First-principles data

[PET-MAD-S 1.6+D3(BJ) (machine-learned potential)] AgAs2 (space group P21/c), Cu substituting for Ag, 1 in 8: substitution energy E_sub = -0.04 eV
[MS0] NbMo4 (space group I4/m), Hf substituting for Nb, 1 in 5 (remark: doubtful: it includes the strain energy of another functional's geometry): substitution energy E_sub = 0.02 eV
[DFT-LDA] A15 Ti3Ir (space group Pm-3n), Au substituting for Ir, 1 in 8 (remark: doubtful: it includes the strain energy of another functional's geometry): substitution energy E_sub = 0.67 eV
[SevenNet-0+D3(BJ) (machine-learned potential)] orthorhombic Al7P2As5 (space group Imm2), substitutional Sb on the As site (site 3 of 3), 1 out of 10: substitution energy E_sub = 0.82 eV
[r2SCAN meta-GGA] orthorhombic BaH2TeO2F4 (space group Pmn2_1), substitutional Al on the Te site, 1 out of 4: substitution energy E_sub = -3.90 eV
[DFT (PBEsol)] cubic Pd2P (space group Fm-3m), substitutional Pt on the Pd site, 1 out of 16: substitution energy E_sub = 0.15 eV
[BEEF-vdW] cubic Laves phase TiCr2, substitutional Y on the Cr site, 1 out of 16 (remark: doubtful: it includes the strain energy of another functional's geometry): substitution energy E_sub = 3.61 eV
[HSE06 hybrid DFT] hexagonal ZrPt3Al2 (space group P6_3/mmc), substitutional Ni on the Al site, 1 out of 12 (remark: doubtful): substitution energy E_sub = 1.64 eV
[rVV10] monoclinic Sn3PtS4Se4 (space group Pm), substitutional Bi on the Sn site (next to 3 S and 3 Se), 1 out of 6: substitution energy E_sub = 1.14 eV
[r2SCAN meta-GGA] monoclinic Be2Cd2Zn3S7 (space group Cm), substitutional In on the Cd site (site 2 of 2), 1 out of 6: substitution energy E_sub = 1.44 eV
[r²SCAN+rVV10] Cr3Si-type triniobium aluminide, substitutional Pd on the Al site, 1 out of 16: substitution energy E_sub = -0.15 eV
[HSE06 hybrid DFT] Zr3AlC2 MAX phase, substitutional Ge on the C site, 1 out of 12: substitution energy E_sub = 2.76 eV
[vdW-DF-cx] pilsenite (Bi4Te3), substitutional Y on the Bi site (6-fold site), 1 out of 16 (remark: doubtful: it includes the strain energy of another functional's geometry): substitution energy E_sub = -2.66 eV
[r2SCAN meta-GGA] rutile germanium oxide (space group P4_2/mnm), substitutional Li on the Ge site, 1 out of 8: substitution energy E_sub = 6.25 eV
[HSE06 hybrid DFT] anatase (titania), substitutional K on the Ti site, 1 out of 10 (remark: doubtful: it includes the strain energy of another functional's geometry): substitution energy E_sub = 12.86 eV
[PET-OMat-S (machine-learned potential)] delta′-NbN (space group P63/mmc), Pd substituting for Nb, 1 in 18: substitution energy E_sub = 3.62 eV
[SevenNet-0 (machine-learned potential)] UO2F2 (uranyl difluoride), substitutional Se on the F site in a sheet, 1 out of 14: substitution energy E_sub = 4.76 eV
[PET-OMat-S (machine-learned potential)] monoclinic wolframite scandium orthoniobate, substitutional Ca on the Sc site, 1 out of 4: substitution energy E_sub = 3.38 eV
[r²SCAN+SOC] hexagonal Ti5Ge3N (space group P6_3/mcm), substitutional S on the N site, 1 out of 4: substitution energy E_sub = 1.06 eV
[PET-OMat-S (machine-learned potential)] tetragonal Sr2PdIn2Sn4 (space group I4/mmm), substitutional La on the Sr site, 1 out of 8: substitution energy E_sub = -0.31 eV
[PET-OMAD-S (machine-learned potential)] orthorhombic Sr4PSe2 (space group Cmcm), substitutional Te on the P site, 1 out of 6: substitution energy E_sub = -0.61 eV
[DFT-LDA] In2AlAs3 (space group Pm), Sn substituting for Al (site 1 of 2), 1 in 4 (remark: doubtful: it includes the strain energy of another functional's geometry): substitution energy E_sub = 1.29 eV
[DFT (PBEsol)] A15 Ta3Au, substitutional Pt on the Au site, 1 out of 8: substitution energy E_sub = -1.42 eV
[r2SCAN meta-GGA] SrCa7 (space group Fm-3m), La substituting for Sr, 1 in 4: substitution energy E_sub = 0.31 eV
[DFT (PBEsol)] monoclinic aluminium niobate, substitutional Zr on the Al site, 1 out of 6 (remark: doubtful): substitution energy E_sub = 0.37 eV
[optB88-vdW] tetragonal RhNi2Al3 (space group P4/mmm), substitutional Li on the Ni site, 1 out of 8 (remark: doubtful: it includes the strain energy of another functional's geometry): substitution energy E_sub = 0.85 eV
[HSE06 hybrid DFT] orthorhombic NiSi (nickel monosilicide) (space group Pmmn), substitutional Mo on the Ni site, 1 out of 16 (remark: doubtful: it includes the strain energy of another functional's geometry): substitution energy E_sub = 0.98 eV
[BEEF-vdW] Ti4ZnInO2 (space group P-6m2), Pb substituting for Ti (site 1 of 2), 1 in 16 (remark: doubtful: it includes the strain energy of another functional's geometry): substitution energy E_sub = 2.82 eV
[r²SCAN+D3(BJ)-ATM] monoclinic In3Ga5P2As6 (space group Cm), substitutional Se on the As site (site 2 of 6), 1 out of 18 (remark: doubtful): substitution energy E_sub = 0.28 eV
[vdW-DF-cx] RuAg2Zn5 (space group C2/m), Mg substituting for Zn (next to 4 Ru and 8 Zn), 1 in 20 (remark: doubtful: it includes the strain energy of another functional's geometry): substitution energy E_sub = 0.21 eV
[r²SCAN+SOC] trigonal Mo2C (molybdenum hemicarbide) (space group P-31m), substitutional Ti on the Mo site, 1 out of 18 (remark: doubtful: it includes the strain energy of another functional's geometry): substitution energy E_sub = -1.60 eV
[SevenNet-0 (machine-learned potential)] tetragonal Zn3Ga2Ge3N8 (space group P-4), substitutional C on the N site (next to 1 Ga, 2 Ge and 1 Zn), 1 out of 16: substitution energy E_sub = 2.19 eV